DFT results

formula  symmetry  method  result
CaBiN  Pmmn  PET-OMAD-S (machine-learned potential)  shear modulus (VRH average) 25.72 GPa; modulus of elasticity (Hill average) 66.35 GPa; ν (Hill average) 0.289; aggregate compressional wave velocity V_P 3.534 km s⁻¹; v_t (polycrystal) 1.923 km s⁻¹; Debye temperature from elastic wave velocities 231.8 K
monoclinic RbTaOBr4  C2  rVV10  shear modulus (VRH average) 14.10 GPa; modulus of elasticity (Hill average) 34.67 GPa; ν (Hill average) 0.230
tetragonal Cu2GaAlTe4  I-4  MACE-MPA-0 (machine-learned potential)  shear modulus (VRH average) 22.76 GPa; modulus of elasticity (Hill average) 59.10 GPa; elastic modulus C11 67.57 GPa; elastic modulus C12 38.27 GPa; elastic modulus C13 39.74 GPa; elastic modulus C33 69.31 GPa
Ba3GeO5  P-43m  SevenNet-l3i5 (machine-learned potential)  shear modulus (VRH average) 23.77 GPa; modulus of elasticity (Hill average) 64.15 GPa; elastic modulus C11 92.29 GPa; elastic modulus C12 60.28 GPa; elastic modulus C44 30.99 GPa; ν (Hill average) 0.349